At the r²SCAN on HSE06 geometries level, calcium replacing yttrium neighboring fluorine replacing oxygen in cubic yttrium sesquioxide in Ia-3 (charge -1, spin 1/2, on the Y site with 6 O at a mean 2.28 Å, about C1 symmetry, nucleus: Ca with 5 O at 2.27 to 2.38 Å and 1 F at 2.30 Å, part of the defect, 4.24 Å from the atom with the most spin) (remark: the isotropic part lacks core polarization) shows an isotropic ⁴³Ca hyperfine coupling a of -2.09 MHz and an axial ⁴³Ca hyperfine coupling b (A∥ = a + 2b) of -0.09 MHz. At the HSE06 level, Ca on Ga's site in β-Ga2O3 in C2/m (charge +1, spin 1, on the Ga site with 6 O at a mean 2.00 Å, about C1 symmetry, nucleus: Ca with 6 O at 2.16 to 2.31 Å, part of the defect, 2.31 Å from the atom with the most spin) (remark: the isotropic part lacks core polarization) shows an isotropic ⁴³Ca hyperfine coupling a of 1.63 MHz and an axial ⁴³Ca hyperfine coupling b (A∥ = a + 2b) of -0.33 MHz. At the DD-PBE0 on HSE06 geometries level, calcium replacing gallium neighboring fluorine replacing nitrogen in GaN (gallium mononitride) (charge 0, spin 1/2, about C1 symmetry, nucleus: Ca with 1 F at 2.18 Å and 3 N at 2.21 to 2.24 Å, part of the defect, 3.12 Å from the atom with the most spin) (remark: this charge is never the stable one; the isotropic part lacks core polarization) shows an isotropic ⁴³Ca hyperfine coupling a of -24.5 MHz and an axial ⁴³Ca hyperfine coupling b (A∥ = a + 2b) of -3.15 MHz.